Calculated properties

1. Co₁ on 3% biaxially strained (tensile) monolayer WS2: rev-vdW-DF2 (remark: the same calculation in r2SCAN+rVV10 missed its lab check on metal adatoms) adatom binding energy relative to the free atom (negative = bound) -2.603 eV
2. Ag single adatom on hydroxylated α-Al2O3 (0001), bridging OH density 15.3 nm⁻²: rev-vdW-DF2 (remark: the same calculation in r2SCAN+rVV10 missed its lab check on metal adatoms) adatom binding energy relative to the free atom (negative = bound) -0.472 eV, adsorption energy from the free atom, in one structure with a surface group's bond to H opened 0.698 eV
3. a single Al adatom on Ag(110): PBEsol (remark: the same calculation in r2SCAN+rVV10 missed its lab check on metal adatoms) adatom binding energy relative to the free atom (negative = bound) -3.699 eV
4. silicon adatom on copper (110): r²SCAN+rVV10 (remark: not checked against measurements) adatom binding energy relative to the free atom (negative = bound) -5.287 eV
5. tin adatom on zinc (0001): r²SCAN+rVV10 (remark: this method missed its lab check on metal adatoms) adatom binding energy relative to the free atom (negative = bound) -2.590 eV
6. a single Mn adatom on Pt(111) under 3% of biaxial compression: RPBE (remark: the same calculation in r2SCAN+rVV10 missed its lab check on metal adatoms) adatom binding energy relative to the free atom (negative = bound) -3.440 eV
7. sulfur adatom on aluminum (110): RPBE (remark: not checked against measurements) adatom binding energy relative to the free atom (negative = bound) -4.588 eV
8. phosphorus adatom on ruthenium (0001): RPBE (remark: not checked against measurements) adatom binding energy relative to the free atom (negative = bound) -5.151 eV
9. one adsorbed Ag atom on a (111)-oriented Au substrate compressed by 3% along both in-plane directions: RPBE (remark: the same calculation in r2SCAN+rVV10 missed its lab check on metal adatoms) adatom binding energy relative to the free atom (negative = bound) -1.638 eV
10. phosphorus adatom on hafnium (0001): PBEsol (remark: not checked against measurements) adatom binding energy relative to the free atom (negative = bound) -5.863 eV
11. rhodium adatom on molybdenum (211): RPBE (remark: the same calculation in r2SCAN+rVV10 missed its lab check on metal adatoms) adatom binding energy relative to the free atom (negative = bound) -5.562 eV
12. a single Hf adatom on bare WC(0001), ending in W: rev-vdW-DF2 (remark: the same calculation in r2SCAN+rVV10 missed its lab check on metal adatoms) adatom binding energy relative to the free atom (negative = bound) -5.519 eV
13. isolated bismuth atom adsorbed on the graphene basal plane: PBEsol (remark: the same calculation in r2SCAN+rVV10 missed its lab check on metal adatoms) adatom binding energy relative to the free atom (negative = bound) -0.041 eV
14. one adsorbed Al atom on a (111)-oriented Ni substrate compressed by 1.5% along both in-plane directions: r²SCAN+rVV10 (remark: this method missed its lab check on metal adatoms) adatom binding energy relative to the free atom (negative = bound) -4.109 eV
15. a single Bi adatom on bare CoSi2(111), ending in a Si-Co-Si trilayer: rev-vdW-DF2 (remark: the same calculation in r2SCAN+rVV10 missed its lab check on metal adatoms) adatom binding energy relative to the free atom (negative = bound) -3.756 eV
16. isolated Zn adatom on NH-terminated TiN(111) (1 ML NH on the sites of the next N layer): RPBE (remark: the same calculation in r2SCAN+rVV10 missed its lab check on metal adatoms; an idealized termination) adatom binding energy relative to the free atom (negative = bound) -0.019 eV